{"compound": "La5Nb2O12", "space_group": "C2/m", "method": "MACE-MPA-0 (machine-learned potential)", "lowest Γ-point phonon frequency excluding acoustic modes (imaginary reported as negative) [cm⁻¹]": 60.64}
{"compound": "tetragonal SrNa2S2", "space_group": "I4/mmm, no. 139", "method": "PET-OMAD-S (machine-learned potential)", "lowest Γ-point phonon frequency excluding acoustic modes (imaginary reported as negative) [cm⁻¹]": 42.74}
{"compound": "Cr4RhPt", "space_group": "F-43m", "method": "PET-OMat-S (machine-learned potential)", "lowest Γ-point phonon frequency excluding acoustic modes (imaginary reported as negative) [cm⁻¹]": 134.0}
{"compound": "rhombohedral PtZr3S6Se2", "space_group": "R-3m, no. 166", "method": "MACE-MPA-0+D3(BJ) (machine-learned potential)", "lowest Γ-point phonon frequency excluding acoustic modes (imaginary reported as negative) [cm⁻¹]": -59.15}
{"compound": "FeCdGe2As4", "space_group": "I-4", "method": "MACE-MPA-0 (machine-learned potential)", "lowest Γ-point phonon frequency excluding acoustic modes (imaginary reported as negative) [cm⁻¹]": 47.95}
{"compound": "cubic Ni2CuIn", "space_group": "Fm-3m, no. 225", "method": "DFT (PBEsol)", "lowest Γ-point phonon frequency excluding acoustic modes (imaginary reported as negative) [cm⁻¹]": 165.9}
{"compound": "tetragonal BeO", "space_group": "P42/mnm, no. 136", "system": "(001)-plane biaxial strain: -0.5%", "observed": "unstrained BeO (P63mc): electronic permittivity = 2.95 (square of refractive index); unstrained BeO (bromellite, P63mc): size of the birefringence = 0.015 (at 589 nm); unstrained BeO (hexagonal, P63mc): refractive index = 1.72 (at 589 nm)", "method": "DFT (PBEsol)", "lowest Γ-point phonon frequency excluding acoustic modes (imaginary reported as negative) [cm⁻¹]": 178.6, "average high-frequency dielectric constant": 3.045, "zero-frequency electronic refractive index (directional average)": 1.745, "birefringence n∥ − n⊥ relative to the optic axis": -0.013}
{"compound": "hexagonal TaCu3", "space_group": "P-6m2, no. 187", "method": "EAM (force field)", "lowest Γ-point phonon frequency excluding acoustic modes (imaginary reported as negative) [cm⁻¹]": 50.01}
{"compound": "triclinic MnGe2O5", "space_group": "P-1, no. 2", "method": "MACE-MPA-0 (machine-learned potential)", "remark": "not the ground state", "lowest Γ-point phonon frequency excluding acoustic modes (imaginary reported as negative) [cm⁻¹]": 74.34}
{"compound": "orthorhombic AlSn2NbO6", "space_group": "Amm2, no. 38", "method": "MACE-MPA-0 (machine-learned potential)", "remark": "doubtful: it relaxed to a cell whose proportions differ from the given one's by over 8%", "lowest Γ-point phonon frequency excluding acoustic modes (imaginary reported as negative) [cm⁻¹]": 72.30}
{"compound": "monoclinic Pd5Cd", "space_group": "C2/m, no. 12", "method": "DFT (PBEsol)", "lowest Γ-point phonon frequency excluding acoustic modes (imaginary reported as negative) [cm⁻¹]": 98.28}
{"compound": "SiGe", "space_group": "P-6m2", "system": "-1.5% biaxial strain in the (10-10) plane", "method": "HSE06 hybrid DFT", "lowest Γ-point phonon frequency excluding acoustic modes (imaginary reported as negative) [cm⁻¹]": 67.02}
{"compound": "orthorhombic SrAsF", "space_group": "Cmcm, no. 63", "method": "DFT (PBEsol)", "lowest Γ-point phonon frequency excluding acoustic modes (imaginary reported as negative) [cm⁻¹]": 87.52}
{"compound": "cubic Hf4Rh4Sb3As", "space_group": "P-43m, no. 215", "method": "SevenNet-l3i5 (machine-learned potential)", "lowest Γ-point phonon frequency excluding acoustic modes (imaginary reported as negative) [cm⁻¹]": 81.49}
{"compound": "orthorhombic BeZnSeTe", "space_group": "Pmm2, no. 25", "method": "DFT (PBEsol)", "lowest Γ-point phonon frequency excluding acoustic modes (imaginary reported as negative) [cm⁻¹]": 80.74, "average high-frequency dielectric constant": 7.585, "zero-frequency electronic refractive index (directional average)": 2.754}
{"compound": "trigonal Mn2N", "space_group": "P-31m, no. 162", "method": "DFT (PBEsol)", "lowest Γ-point phonon frequency excluding acoustic modes (imaginary reported as negative) [cm⁻¹]": 175.8}
{"compound": "tetragonal CdMnSi", "space_group": "P4/nmm, no. 129", "method": "DFT (PBEsol)", "remark": "not the ground state", "lowest Γ-point phonon frequency excluding acoustic modes (imaginary reported as negative) [cm⁻¹]": 88.96}
{"compound": "orthorhombic Mg4SeSTe2", "space_group": "Aem2, no. 39", "method": "PET-MAD-S 1.6+D3(BJ) (machine-learned potential)", "lowest Γ-point phonon frequency excluding acoustic modes (imaginary reported as negative) [cm⁻¹]": 44.30}
{"compound": "orthorhombic LiMgLa2Co2Si4", "space_group": "C222, no. 21", "method": "PET-OMat-S (machine-learned potential)", "lowest Γ-point phonon frequency excluding acoustic modes (imaginary reported as negative) [cm⁻¹]": 71.33}
{"compound": "Sn6SSe3Te2", "space_group": "P3m1", "method": "PET-OMAD-S (machine-learned potential)", "lowest Γ-point phonon frequency excluding acoustic modes (imaginary reported as negative) [cm⁻¹]": 26.56}
{"compound": "trigonal VMo2Si2C5", "space_group": "P3m1, no. 156", "method": "SevenNet-l3i5 (machine-learned potential)", "lowest Γ-point phonon frequency excluding acoustic modes (imaginary reported as negative) [cm⁻¹]": -46.65}
{"compound": "monoclinic Hf2Nb2Ge3", "space_group": "C2/m, no. 12", "method": "PET-MAD-S 1.6 (machine-learned potential)", "lowest Γ-point phonon frequency excluding acoustic modes (imaginary reported as negative) [cm⁻¹]": 94.33}
{"compound": "tetragonal MoPt2Cu", "space_group": "I4/mmm, no. 139", "method": "EAM (force field)", "lowest Γ-point phonon frequency excluding acoustic modes (imaginary reported as negative) [cm⁻¹]": 102.3}
{"compound": "hexagonal PtCoAl", "space_group": "P-62m, no. 189", "method": "r2SCAN meta-GGA", "lowest Γ-point phonon frequency excluding acoustic modes (imaginary reported as negative) [cm⁻¹]": 74.75}